DFT results

r2SCAN+rVV10 with HSE06 band edges predicts that an In2Se3-oct/GaSe van der Waals heterostructure has a CBM of In2Se3-oct relative to GaSe of -1.92 eV.